With HSE06 defect levels and relaxation energies in a Poisson and trap-rate device model, we obtain for three-coordinate oxygen vacancy neighboring tin and strontium in a 3 nm HfO₂ film with a 3 nm SiO₂ underlayer a memory window of 4.42 V, a common logarithm of the retention lifetime in seconds of 7.97 and a log₁₀ of the erasing time in s of -0.378.
With r2SCAN+rVV10, we obtain for orthorhombic Ba₂CuO₂Br in Pmmn, #59 a formation energy of -2.22 eV per atom.
With r2SCAN+rVV10, we obtain for the (001) surface of LiAg2TaS4 in I-42m a VBM depth below vacuum (semi-local functional) of 6.26 eV and an EA (semi-local DFT) of 4.19 eV.
Calculations on Br|Si6|Br at −1% strain with 5×10¹² holes per cm² with VASP (PBE, rigid bands) yield an energy-gap Stark shift of -135 meV, a gate bias of -0.962 V and a capacitance-equivalent thickness t_CET of 1.70 nm.
Calculations on orthorhombic PbGaF₇ in Imma, #74 with r2SCAN yield a net magnetic moment μ of 0.00 μ_B/atom.
With r2SCAN+rVV10, we obtain for SrInGeH in P3m1 a net magnetic moment μ of 0.00 μ_B/atom.
Calculations on hexagonal BaAu₂ in P6/mmm, #191 (compare: mixture) with LDA against the same mixture yield a ΔE_LDA vs. competing-phase mixture of -49 meV per atom.
With rev-vdW-DF2, we obtain for tetragonal lead zirconate titanate 50/50 in I4mm, #107 a formation energy of -2.55 eV per atom.
Calculations on Si: silicon with 2 As added and 3 Si removed, structure e3ff12 with our DFT code (PBEsol) yield an energy referenced to the starting point of 0.00 eV.
Calculations on H|Si2|H at −1.7% strain with 15×10¹² electrons per cm² with Quantum ESPRESSO (PBE, charged gate) yield an energy-gap Stark shift of -6 meV, a gate bias of 2.36 V and a capacitance-equivalent thickness t_CET of 1.64 nm.
Calculations on trigonal Gd₂CBr₂ in P3̄m1, #164 with r2SCAN+rVV10 yield a crystallographic density Dx of 6.62 g/cm³, an energy relative to the most stable decomposition products of 11 meV per atom and a cohesive energy of 5.31 eV per atom.
Calculations on hexagonal ordered Na₀.₅Li₀.₅O in P6₃/mmc, #194 with r2SCAN yield a crystallographic density Dx of 2.56 g/cm³, an energy relative to the most stable decomposition products of -28 meV per atom and a cohesive energy of 3.48 eV per atom.
Calculations on trigonal Tb₂CH₂ in P3̄m1, #164 with r2SCAN (remark: 4f moments left out) yield a net magnetic moment μ of 0.00 μ_B/atom.
Calculations on the −1%-strained surface with H-Si-S-Si-OCH₃ dimer units with VASP (PBE, half hole) yield an oxygen 1s binding-energy shift ΔEB of -0.19 eV and a Si 2p binding energy shift of the left atom of 0.51 eV.
With PBE, we obtain for BaBe2Ge2 in I4/mmm an atomic volume of 18.8 Å^3/atom.
With r2SCAN, we obtain for hexagonal lanthanum monosulphide in P6₃/mmc, #194 a calculated band gap of 0.00 eV. In experiments on LaS (Fm-3m), the band gap is 0 eV (a metal, no gap).
Calculations on trigonal In₂Ti₄N₃ in P3̄m1, #164 with r2SCAN yield a net magnetic moment μ of 0.00 μ_B/atom.
Calculations on Cu with 0.15% Y, 60 nm grains and Σ5(100) twist boundaries with PBE activation and segregation energies in a Korhonen-type stress, solute and void model yield a log₁₀ of the lifetime τ in hours of 2.07.
Calculations on trigonal Tl₂SnF₆ in P3̄m1, #164 with r2SCAN+rVV10 yield a net magnetic moment μ of 0.00 μ_B/atom.
With r2SCAN, we obtain for β-lithium metatitanate an ion-clamped dielectric constant (r²SCAN) of 4.37.
With r2SCAN, we obtain for tetragonal LaRh₂Si₂ in I4/mmm, #139 an atomic volume of 17.6 Å^3/atom.
With our DFT code (r2SCAN), we obtain for Ir/GaP(110) an electron SBH of 1.32 eV.
Calculations on the (121) surface of YCu2 in Imma with r2SCAN+rVV10 yield a surface energy γ of 1.43 J m⁻².
Calculations on Ga-doped Si with a doping level of 10^19.8 cm⁻³ and a growth temperature of 680 °C with HSE (25% exact exchange in Si, 33% in Ge) defect energies with mass action yield a log₁₀ of the valence-band hole concentration in cm⁻³ of 19.80 and a supersaturation in energy terms of 0.363 eV.